Simulation summary

According to r²SCAN, the Er_Si defect in 4H-SiC (P6_3mc, No. 186) (on the 2a site with 4 C neighbours at a mean 1.88 Å) has a d_min(Er–C), q = +1 of 2.20 Å and a distance of the Er atom from the lattice site, charge +1 of 0.20 Å.

According to HSE, a substitutional Er dopant in cubic diamond (carbon) has a d_min(Er–C), q = -1 of 1.94 Å and a distance of the Er atom from the lattice site, charge -1 of 0.10 Å.